Calculations on the etch step (*Ge)SiCl3 → *GeCl + SiCl2(g) (SiCl2 leaving; once the site has reacted with 2 Cl2) on Si₀.₅Ge₀.₅(100)-(2×1):Cl (one Cl per dimer atom) (at the Si that starts bonded to Cl at 2.07, Cl at 2.07, Cl at 2.08, Cl at 2.69 and Ge at 2.55 Å, whose 2.07 Å bond breaks, whose 2.55 Å bond breaks, 1.22 nm² cell) with HSE06-D3(BJ)//r2SCAN+rVV10 (remark: r2SCAN+rVV10 missed its lab check on barriers; includes the strain of a crowded layer; may include the relief of strain in an etched pit; one random arrangement of the alloy; other bonds change too) yield an Ea,rev (from adsorbed products) of 0.23 eV.

Calculations on a Si dangling bond (backed by three Si, a model of the Pb1 centre) near the interface of SiO2 on Si(001) (0.6 Å into the Si from interface 2, total charge 0, reaction: Si• + H2 → Si-H + H) with r2SCAN+rVV10 (remark: one path at one site in one model; the end is hardly a minimum; the products have a lower arrangement; the same calculation in HSE06 missed its lab check) yield a backward barrier of 0.01 eV and a ΔE_rxn of 1.01 eV.

Calculations on an O vacancy near the interface of m-HfO₂(001) on a-SiO₂ (1.5 Å into the monoclinic HfO2 from interface 1, total charge 0, reaction: the O vacancy + H2 → 2 H on its cations) with r²SCAN (remark: one path at one site in one model; the H2 is bound to the site; a doubtful saddle; no saddle lies above both ends; not checked against measurements) yield a backward barrier of 1.38 eV.

Calculations on the reaction AsH2C(CH3)3(g) → AsHC(CH3)3* + H* (dissociative adsorption) at two neighbouring rebonded atoms at a step's foot (bare Si and bare Si) on clean 2×1-reconstructed Si(001) surface containing rebonded SB steps (surface supercell of 4.73 nm²) with RPBE//r2SCAN+rVV10 (remark: r2SCAN+rVV10 missed its lab check on barriers; a structure isn't fully relaxed; its electronic state is in doubt; the steps were kept buckled, though a level form with spins is lower in some methods) yield a reverse activation barrier Ea(rev) of 1.16 eV.

With r2SCAN+rVV10, we obtain for the reaction O-H* + O-AlCl2* → (O)2AlCl* + HCl (later ligand exchange; following O-H* + AlCl3 → O-AlCl2* + HCl; the grafted Al is bonded to one O and one OH of the surface) on amorphous SiO₂ with 4.1 OH/nm² (surface supercell of 1.45 nm²) (remark: this method missed its lab check on barriers; one patch of a glass that a learned potential made; other bonds change too) an Ea,rev (from adsorbed products) of 0.39 eV and an overall barrier height, largest energy difference between any state and a later, higher one, counting desorption of 1.88 eV.

Calculations on O vacancy in the vicinity of the a-InGaZnO₄/a-SiO₂ interface (1.3 Å into the amorphous SiO2 from interface 2, total charge +1, reaction: among the atoms of Si-H-Si, a step that breaks In-O, Zn-O, Zn-O, O-Si and Si-H and forms In-O, Zn-O, Si-Si and O-H) with HSE (remark: one path at one site in one model; a more direct path may be much lower; an end point may not be fully relaxed; more than one step, with one saddle converged; the path dips below its end; the products have a lower arrangement; not checked against measurements) yield a backward barrier of 0.49 eV.

Calculations on the reaction BH3(g) → BH2* + H* (dissociative adsorption) at the two atoms of one dimer (bare Ge and bare Ge) on clean Ge(001)-2×1, strained by +1.5% in its plane (2.64 nm² cell) with RPBE//r2SCAN+rVV10 (remark: r2SCAN+rVV10 missed its lab check on barriers; other bonds change too) yield a reverse activation barrier Ea(rev) of 0.19 eV.

With RPBE//r2SCAN+rVV10, we obtain for the etch step COF2(g) → COF (on 1 Ga and 1 O) + F (on 2 Zn) (COF2 breaking its C-F bond) on bare surface of noncrystalline InGaZnO₄ (in-plane cell area of 1.16 nm²) (remark: not checked against measurements; a higher saddle may lie on the way; one patch of a glass that a learned potential made; the path starts from an adduct; the saddle covers only a later part of the step; the saddle covers only part of the step) a backward barrier of 1.08 eV.

Calculations on regular O atom near the a-HfO₂/a-In₂O₃ interface (6.5 Å into the amorphous In2O3 from interface 1, total charge +1, reaction: O-H → H on another O, sought towards the channel's middle) with HSE (remark: one path at one site in one model; the products have a lower arrangement; not checked against measurements) yield a backward barrier of 0.36 eV.

Calculations on the reaction O-H* + TaCl5 → O-TaCl4* + HCl (first ligand exchange) on hydroxylated m-HfO₂(001) (7.6 bridging OH nm⁻²) (surface supercell of 1.06 nm²) with ωB97M-V//r2SCAN+rVV10 (remark: r2SCAN+rVV10 missed its lab check on barriers; a lower path may exist; other bonds change too) yield an Ea,rev (from adsorbed products) of 0.94 eV.

With r²SCAN, we obtain for an As dangling bond, one As, one Ga and one In backbond, near the Al₂O₃/In₀.₅Ga₀.₅As(001) interface with As-terminated In₀.₅Ga₀.₅As (1.3 Å into the In0.5Ga0.5As from interface 1, the upper As-terminated (001) face of In0.5Ga0.5As against Al2O3, total charge 0, reaction: As• + H2O → As-OH + H) (remark: one path at one site in one model; the released atom ends up bonded, not free; an end point may not be fully relaxed; more than one step, with one saddle converged; not checked against measurements) a backward barrier of 0.34 eV.

With rev-vdW-DF2//r2SCAN+rVV10, we obtain for the etch step *PtF3 + *F → PtF4(g) (the Pt is an adatom, and takes F from the terrace) on Pt(111) at a terrace loading of 8.4 F/nm² (cell area 1.07 nm²) (remark: not checked against measurements; a higher saddle may lie on the way) a reverse activation barrier relative to the adsorbed products of 0.72 eV.

Calculations on the reaction N-SiCl3* + N2H4 → N-SiCl2(NHNH2)* + HCl (co-reactant's ligand exchange; following N-H* + SiCl4 → N-SiCl3* + HCl; the grafted Si is bonded to one NH of the surface) on β-Si3N4(0001) with 6.0 NH2 and 6.0 NH per nm² (1.50 nm² cell) with r2SCAN+rVV10 (remark: this method missed its lab check on barriers; other bonds change too) yield an Ea,rev (from adsorbed products) of 0.89 eV and an overall barrier height, largest energy difference between any state and a later, higher one, counting desorption of 1.19 eV.

Calculations on an N(Al)3 dangling-bond defect near the Al₀.₂₅Ga₀.₇₅N(0001)/Al₂O₃ interface (1.1 Å into the Al0.25Ga0.75N from interface 2, the N face, (000-1), of Al0.25Ga0.75N against Al2O3, total charge 0, reaction: N• + H2 → N-H + H) with r2SCAN+rVV10 (remark: one path at one site in one model; the H2 is bound to the site; the released atom ends up bonded, not free; a doubtful saddle; no saddle lies above both ends; not checked against measurements) yield a backward barrier of 0.66 eV.

Calculations on a regular Si-N bond near the interface of Si3N4 on the polar faces of GaN (1.1 Å into the amorphous Si3N4 from interface 2, the N face, (000-1), of GaN against Si3N4, total charge 0, reaction: Si-N + H2O → Si-OH + H-N) with HISS (remark: one path at one site in one model; the bonds that change differ from those named; an end point may not be fully relaxed; may include a change elsewhere in the stack; a higher saddle may be missing; more than one step, with one saddle converged; the path dips below its end; not checked against measurements) yield a backward barrier of 1.98 eV.

With HISS, we obtain for O vacancy in the vicinity of the a-InGaZnO₄/a-HfO₂ interface (6.7 Å into the amorphous InGaZnO4 from interface 2, total charge 0, reaction: the O vacancy + H2 → 2 H on its cations) (remark: one path at one site in one model; may include a change elsewhere in the stack; the products have a lower arrangement; not checked against measurements) a backward barrier of 1.13 eV.

With RPBE, we obtain for a Si dangling bond (backed by two Si and one O) near the interface of HfO2/SiO2 on Si(001) (0.6 Å into the Si from interface 1, the upper (001) face of Si against SiO2, total charge 0, reaction: Si• + NH3 → Si-NH2 + H) (remark: one path at one site in one model; the bonds that change differ from those named; the released atom ends up bonded, not free; may include a change elsewhere in the stack; the products have a lower arrangement; not checked against measurements) a backward barrier of 0.65 eV.

Calculations on the reaction Ge2H6(g) → GeH3* + GeH3* (dissociative adsorption) at the two atoms of one dimer (bare Ge and bare Ge) on otherwise H-covered Si0.75Ge0.25(001)-2×1, strained to the lattice of Si (−1.0%) (2.36 nm² cell) with RPBE//r2SCAN+rVV10 (remark: r2SCAN+rVV10 missed its lab check on barriers; one random arrangement of the alloy; other bonds change too; the product isn't quite the equation's) yield a reverse activation barrier Ea(rev) of 0.83 eV.

With r²SCAN, we obtain for an oxygen vacancy near the a-Al₂O₃/β-Ga₂O₃(-201) interface (1.4 Å into the amorphous Al2O3 from interface 1, total charge +1, reaction: H in the O vacancy → the vacancy + H on a nearby anion) (remark: one path at one site in one model; the products have a lower arrangement; not checked against measurements) a backward barrier of 0.82 eV and a ΔE_rxn of 2.08 eV.

With r2SCAN+rVV10, we obtain for the ligand transfer O* + SiF4 → O-SiF3* + F*, which hands F to a top Ga atom (originally bonded to 3 O) on pristine β-Ga₂O₃(010) (cell area 1.37 nm²) (remark: not checked against measurements; a higher saddle may lie on the way; the saddle covers only a later part of the step; the saddle covers only part of the step; the surface is metastable, as it has a lower form) a barrier height for the reverse reaction of 0.23 eV.

With r2SCAN+rVV10, we obtain for the etch step *NbF3 + *F → NbF4(g) (the Nb is an adatom, and takes F from the terrace) on Nb(110) at a terrace loading of 3.3 F/nm² (cell area 1.23 nm²) (remark: not checked against measurements; a higher saddle may lie on the way; the product is barely a minimum) a reverse activation barrier relative to the adsorbed products of 0.00 eV.

With HISS, we obtain for a Ga dangling bond (backed by three N) near the interface of HfO2 on GaN(0001) (0.7 Å into the GaN from interface 1, the Ga face, (0001), of GaN against HfO2, total charge 0, reaction: Ga• + H2 → Ga-H + H) (remark: one path at one site in one model; the end was held apart, and is no minimum; the released atom ends up bonded, not free; a doubtful saddle; no saddle lies above both ends; not checked against measurements) a backward barrier of 0.00 eV.

Calculations on a regular O atom near the interface of amorphous Al2O3 on amorphous InGa3Zn2O8 (0.7 Å into the amorphous Al2O3 from interface 1, total charge +1, reaction: O-H → H on another O, sought towards the channel's middle) with HISS (remark: one path at one site in one model; not checked against measurements) yield a backward barrier of 1.72 eV.

With r2SCAN+rVV10, we obtain for the etch step *ZrF4 + HCl(g) → *ZrF4-Cl + H (on 1 O) (HCl splitting its H-Cl bond) on fluorinated monoclinic ZrO2(-111), with 18.0 F per nm² (at a site with one Zr that starts bonded to O at 1.97, O at 1.99, O at 2.24, F at 2.02, F at 2.07, F at 2.16 and F at 2.36 Å, 1.33 nm² cell) (remark: not checked against measurements; a lower path may exist; the product is barely a minimum; the saddle may be that of another motion; the surface is metastable, as it has a lower form) a backward barrier of 0.01 eV.

With rev-vdW-DF2//r2SCAN+rVV10, we obtain for the ligand transfer F* + Al(C2H5)3 → C2H5* + AlF(C2H5)2, which hands C2H5 to a top Zn atom (originally bonded to 4 F and 1 O) on fluorinated hexagonal wurtzite (P6_3mc) ZnO(10-10) with 11.9 F/nm² (cell area 1.34 nm²) (remark: r2SCAN+rVV10 missed its lab check on barriers; a higher saddle may lie on the way; a lower path may exist; its electronic state is in doubt; the surface is metastable, as it has a lower form) a reverse activation barrier relative to the adsorbed products of 1.00 eV and a maximum energy climb along the path through desorption, from any state to a later one of 1.46 eV.

Calculations on a threefold-coordinated Ga atom with one dangling bond and three N neighbours, near the interface between Si₃N₄ and the polar faces of Al₀.₂₅Ga₀.₇₅N (0.6 Å into the Al0.25Ga0.75N from interface 1, the metal face, (0001), of Al0.25Ga0.75N against Si3N4, total charge 0, reaction: Ga-H + HF → Ga-F + H2) with RPBE (remark: one path at one site in one model; the bonds that change differ from those named; a doubtful saddle; no saddle lies above both ends; not checked against measurements) yield a backward barrier of 2.48 eV.

With HSE06-D3(BJ)//r2SCAN+rVV10, we obtain for the etch step *SnF + HCl(g) → *SnF-Cl + H (on 1 F) (HCl splitting its H-Cl bond) on fluorinated rutile SnO2(110), with 4.7 terminal F and 4.7 bridging F per nm² (1.29 nm² cell) (remark: not checked against measurements; other bonds change too; sensitive to the slab's thickness; the product isn't quite the equation's) a barrier height for the reverse reaction of 0.65 eV.

With rev-vdW-DF2//r2SCAN+rVV10, we obtain for the reaction In (second layer) + Si (top layer) → In (top layer) + Si (second layer) (direct exchange between the top two layers; the two bonded atoms swap places directly, with no adatom or vacancy to help) on clean Si(001)-(2×1) under −1.5% biaxial strain (surface supercell of 2.29 nm²) (remark: not checked against measurements; its electronic state is in doubt; the surface rearranged as it relaxed) a reverse activation barrier Ea(rev) of 1.40 eV.

Calculations on an ordinary near-interfacial Si–Si bond in a SiO₂-on-Si₀.₇₅Ge₀.₂₅(001) stack (Si₀.₇₅Ge₀.₂₅ strained to a∥ = a_Si) (1.6 Å into the Si0.75Ge0.25 from interface 1, total charge 0, reaction: Si-Si + HF → Si-F + H-Si) with r²SCAN (remark: one path at one site in one model; the products have a lower arrangement; not checked against measurements) yield a backward barrier of 1.62 eV and a ΔE_rxn of 0.33 eV.

With RPBE//r2SCAN+rVV10, we obtain for the etch step *Ti + *OH + HF(g) + NH3(g) → *Ti-F + H2O(g) + NH3(g) (HF turning OH into H2O, with NH3 as the proton's relay) on anatase TiO₂(001) hydroxylated to 4.7 terminal OH per nm² (cell area 1.28 nm²) (remark: not checked against measurements; a barrierless path may exist; a higher saddle may lie on the way; the product is barely a minimum; the saddle covers only a later part of the step; the saddle covers only part of the step) a reverse activation barrier relative to the adsorbed products of 0.08 eV.

With r2SCAN+rVV10, we obtain for the etch step *Ga + *NH2 + HF(g) → *Ga-F + NH3(g) (HF turning NH2 into NH3) on GaN(10-10), with one NH2 on each top Ga and one H on each top N (0.99 nm² cell) (remark: not checked against measurements; a barrierless path may exist; a higher saddle may lie on the way; the saddle covers only a later part of the step; the saddle covers only part of the step) an Ea,rev (from adsorbed products) of 0.72 eV.

Calculations on a trivalent carbon defect bonded to three silicon atoms near the interface of SiO₂ on the polar faces of 4H-SiC (0.8 Å into the 4H-SiC from interface 2, the C face, (000-1), of 4H-SiC against SiO2, total charge 0, reaction: C• + H2 → C-H + H) with HSE (remark: one path at one site in one model; the products have a lower arrangement; this method missed its lab check) yield a backward barrier of 0.19 eV and a ΔE_rxn of -0.15 eV.